compound & space group & case & method & remark & result & experiment \\
\hline
Sc2Ga3N5 & Imm2, #44 & - & PBEsol & - & modulus of rigidity (Hill average) 64.31 GPa; Young's modulus (Voigt–Reuss–Hill average) 170.8 GPa; polycrystalline Poisson's ratio ν (Hill average) 0.328; polycrystalline longitudinal sound velocity 7.146 km/s; S-wave velocity of the polycrystalline material 3.615 km/s & - \\
C5P4 & R3c, #161 & under an applied pressure of 1 GPa & rVV10 & - & calculated minimum vertical band gap 2.225 eV & - \\
Ba4Au2AsP & P2/m & - & PBEsol & - & formation enthalpy -0.84 eV/atom & - \\
Cu2GeS3 & Imm2, #44 & uniaxially strained by +1.2% along [001] & r²SCAN & - & a-axis lattice constant 3.728 Å; unit-cell edge length b 11.06 Å; unit cell dimension c 5.339 Å; calculated density 4.462 g cm⁻³; ⟨dNN⟩ 2.249 Å; smallest first-neighbour distance of copper 2.277 Å & unstrained Cu2GeS3 (cubic, F-43m): density = 4.45 g/cm³ (experimental, not X-ray) \\
hexagonal YPdAl & - & - & HSE06 & - & formation enthalpy -1.01 eV/atom & - \\
LaRuGeN & P4/nmm, #129 & - & HSE06 & without LO-TO splitting & highest-frequency Γ mode without LO–TO splitting 652 cm^-1 & - \\
HfPt2Ga & P63/mmc & - & SCAN+rVV10 & - & calculated energy gap 0.00 eV & - \\
Rb2HgBr3Cl & Cm, #8 & - & MACE-MPA-0 (machine-learned potential) & - & atomic volume 37.9 Å3/atom & - \\
Zn4SSe3 & Cm, #8 & - & r²SCAN & - & smallest first-neighbour distance of sulfur 2.338 Å; longest center-to-vertex distance in the S coordination polyhedron 2.371 Å & - \\
B7N6Sb & R3m, #160 & - & HSE06 & - & calculated energy gap 0.00 eV & - \\
Sc9Hf2Zr & Immm, #71 & uniaxially strained by -0.75% along [010] & HSE06 & - & calculated energy gap 0.00 eV & - \\
Ba2YSbO6 & Fm-3m, #225 & keeping the Ba2ScSbO6 lattice & HSE06 & - & calculated minimum vertical band gap 6.444 eV & - \\
wurtzite ZnTe & - & uniaxially strained by +1.5% along [0001] & bond-order (force field) & - & total energy per atom referenced to zero strain 1.359 meV per atom; applied uniaxial stress (σ > 0 for tension) 1.048 GPa & - \\
Pb2CdSnTe4 & R3m, #160 & uniaxially strained by +1% along [0001] & HSE06 & - & atomic volume 32.5 Å3/atom & - \\
Sn2PbGeSe2Te2 & Pm, #6 & - & LDA & doubtful & electron band mass 0.25 m₀ & - \\
SnSi2Ge4C & Pm, #6 & - & LDA & - & calculated energy gap 0.00 eV & - \\